rev-vdW-DF2 run on P in place of one Si atom 0.6 Å below the Si-terminated hexagonal MoSi2(10-11) surface finished: vertical offset of P above the highest atoms of the clean substrate = -0.58 angstrom, displacement Δr of P from its nominal lattice site = 0.03 angstrom, r(P–nearest Si) = 2.50 angstrom, r(P–nearest Mo) = 2.51 angstrom, atoms-in-molecules (AIM) charge of phosphorus = -0.63 e, maximal displacement magnitude among host atoms = 0.05 angstrom
HSE06 on r2SCAN geometries run on amorphous 10:1:1 indium-gallium-zinc oxide, O atom (bonded to 3 In and 1 Zn; 3.42 Å from the defect) at an O vacancy (charge 0; the missing O was bonded to 3 In; nearest metals In at 1.5 Å, In at 1.9 Å, In at 2.6 Å, In at 3.0 Å and In at 3.5 Å) (remark: such values missed their lab check; a learned potential made the glass) finished: oxygen-17 quadrupolar coupling C_Q = 2.32 MHz
RPBE//rev-vdW-DF2 run on CH3CHCH2/Mo(110) (remark: the same calculation in rev-vdW-DF2 missed its lab check on binding energies) finished: adsorption free energy in the harmonic approximation at 200 °C and 10 Pa = 0.55 eV, adsorption free energy in the harmonic approximation at 300 °C and 10 Pa = 0.83 eV, adsorption free energy in the harmonic approximation at 400 °C and 10 Pa = 1.10 eV
r²SCAN run on ZrN [Fm-3m], Zn migration by the vacancy mechanism, on N's site, paired with a vacancy of N, rich limits set by the pure elements or spontaneous vacancies, ignoring other compounds (remark: this method missed its lab check; diffusion in real samples may be far faster) finished: Zr-rich activation energy for diffusion via equilibrium vacancies = 2.96 eV, N-rich activation energy for diffusion via equilibrium vacancies = 5.18 eV
PW6B95-D3(BJ)//ωB97X-D3(BJ) run on gas-phase ligand-exchange reaction BBr3 + AlCl3 → BBr2Cl + AlBrCl2 (remark: not checked against measurements) finished: enthalpy of the singlet transition state for step 2 of 2 relative to the separated reactants at 298 K = -33.2 kJ mol⁻¹
HSE06 on r2SCAN geometries run on InGaZnO4 (amorphous, low density, 5.24 g/cm³), H atom (of a hydroxyl; nearest O at 0.972 and 2.24 Å; its O has Ga at 1.88 Å (which has 4 O), Zn at 2.17 Å (4 O)) at interstitial H (charge +1; as a hydroxyl; nearest metals Ga at 2.4 Å, Zn at 2.7 Å, Zn at 2.9 Å, Zn at 2.9 Å and Ga at 3.1 Å) (remark: such values missed their lab check, which had only other elements; a learned potential made the glass) finished: NQCC C_Q for ²H = 0.281 MHz, electric field gradient asymmetry parameter = 0.07
r²SCAN run on substitutional F at the O site in a-InGaZnO with In:Ga:Zn = 2:2:1, averaged across sites, EF at the CBM, relative to half the F2 and half the O2 energies (remark: a learned potential made the glass; not checked against measurements; some sites trap no further electrons) finished: energy required to form the defect in charge state +1 = -1.19 eV
r2SCAN on r2SCAN+rVV10 geometries run on pristine Cu(111), surface Cu atom (bonded to 9 Cu, and to C of the adsorbate; 0.1 Å above the adsorbate-free surface's top heavy atom; one of 2 alike) beside the adsorbed product of the step RuCp2 → Ru(C5H5)* + C5H5*, adsorbed at a surface density of 1.14 × 10¹⁴ per cm² (remark: the product may have lower forms) finished: Bader charge on Cu in the ground state = 0.12 e, Bader charge on Cu in the core-hole state, including the charge of the hole = 0.61 e
r²SCAN run on zinc blende GaN with Ca on 25% of the cation sites and Hf on 25% of the cation sites, stress-free, one quasi-random Ga24Ca12Hf12N48 cell (remark: not checked against measurements) finished: a = 4.799 angstrom
LAK + Landauer transport run on (112) symmetric tilt grain boundary about the [1-10] axis in θ-CuAl2, with Cl replacing Al, GB solute coverage = 1.21 atoms nm⁻² (remark: the same calculation in r2SCAN missed its lab check on pure metals' clean boundaries; may include another fault beside the boundary; a lower structure may exist; may not be converged) finished: RA_doped − RA_clean = 0.231 fΩ m², AR = 0.844 fΩ m², 1 − T̄ (T̄ = mean electron transmission probability) = 45.1 %, conductance per area from the Landauer formula = 0.5349 ×10¹⁵ S/m²
r2SCAN+rVV10 run on Gd,F-codoped monoclinic ZrO2 (P21/c) with Gd on 3.12% of cation sites and F on 1.56% of anion sites, fully relaxed, single Zr31GdO63F SQS finished: mean Bader charge on Gd atoms = 2.21 e, mean Bader charge on Zr atoms = 2.68 e, mean Bader charge on O atoms = -1.34 e, mean Bader charge on F atoms = -0.81 e
HSE06 on r2SCAN geometries run on amorphous In-Ga oxide (In:Ga = 1:1), In atom (bonded to 5 O; 3.42 Å from the defect) at an O vacancy (charge +2; the missing O was bonded to 1 In and 2 Ga; nearest metals Ga at 1.9 Å, In at 2.5 Å, Ga at 2.7 Å, In at 3.4 Å and Ga at 3.5 Å) (remark: such values missed their lab check, which had only other elements; a learned potential made the glass; includes a lasting rearrangement of the glass) finished: ¹¹⁵In NMR quadrupolar coupling parameter C_Q = 356 MHz